KTeF₅ (potassium pentafluorotellurate) (space group Pbcm, No. 57)
functional: r2SCAN
elastic constant (C44): 15.5 GPa
elastic constant (C55): 13.8 GPa
elastic constant (C66): 6.5 GPa

ErNi2B2C (space group I4/mmm)
functional: r2SCAN
elastic constant (C11): 306 GPa
elastic constant (C12): 161 GPa
elastic constant (C13): 142 GPa
elastic constant (C33): 301 GPa
elastic constant (C44): 64.3 GPa
elastic constant (C66): 149 GPa

HfTi5Rh6 (space group Immm)
functional: r2SCAN
elastic constant (C11): 272 GPa
elastic constant (C12): 154 GPa
elastic constant (C13): 173 GPa
elastic constant (C22): 308 GPa
elastic constant (C23): 155 GPa
elastic constant (C33): 251 GPa

MnRh4Ir (space group Cmmm)
functional: r2SCAN
elastic constant (C11): 391 GPa
elastic constant (C12): 172 GPa
elastic constant (C13): 195 GPa
elastic constant (C22): 397 GPa
elastic constant (C23): 177 GPa
elastic constant (C33): 385 GPa

V₂Se₉ (space group C2/c, No. 15)
functional: r²SCAN+rVV10
elastic constant (C44): 2.4 GPa
elastic constant (C55): 19.0 GPa
elastic constant (C66): 7.6 GPa
elastic constant (C15): 9.5 GPa
elastic constant (C25): 3.4 GPa
elastic constant (C35): 10.4 GPa

CaIrZnIn (space group C2/m, No. 12)
functional: r2SCAN
elastic constant (C11): 87.6 GPa
elastic constant (C12): 38.8 GPa
elastic constant (C13): 35.4 GPa
elastic constant (C22): 116 GPa
elastic constant (C23): 77.1 GPa
elastic constant (C33): 93.5 GPa

CaRuF₆ (space group R-3, No. 148)
functional: r2SCAN
elastic constant (C15): -6.3 GPa

LiZnGe (space group P-6m2, No. 187)
functional: r2SCAN
elastic constant (C11): 136 GPa
elastic constant (C12): 55.8 GPa
elastic constant (C13): 12.2 GPa
elastic constant (C33): 112 GPa
elastic constant (C44): 29.8 GPa